Computed values

formula; symmetry; case; functional; nearest-neighbor distance averaged over all atoms [Å]; distance from sulfur to the closest atom in its first coordination shell [Å]; longest S–X distance (X = first-shell neighbor) [Å]
C18H12CuS12; P-1; +1.5% biaxial strain in the (010) plane, other dimensions held; r²SCAN+D3(BJ); 1.374; 1.709; 1.744